| Crystal | Space group | Case | Theory | Theoretical E$_{gap}$ [eV] |
|---|---|---|---|---|
| orthorhombic SrAl$_2$ZrO$_6$ | Imm2 | +1.6% (001) biaxial strain, out-of-plane dimension fixed | RPBE | 3.50 |
| hexagonal B$_2$NP | P$\bar{6}$m2 | external pressure of 6 GPa | HSE06@PBE | 0.62 |
| orthorhombic HfZrSi$_2$O$_8$ | Pmm2 | - | PBEsol | 1.25 |
| trigonal CrMo$_7$N$_8$ | P3m1 | - | PBE | 0.00 |